crystal & symmetry & theory & shear modulus [GPa] & Young's modulus [GPa] \\
\hline
Ti$_4$Mg$_3$CaO$_{12}$ & No. 204 & r2SCAN+U & 128 & 319 \\
Lu2Se & P63/mmc & r2SCAN meta-GGA & 46 & 111 \\
GdInO3 & Pnma & r2SCAN meta-GGA & 64 & 170 \\
Li2LaGa4 & R-3m & r2SCAN+D4 & 47 & 111 \\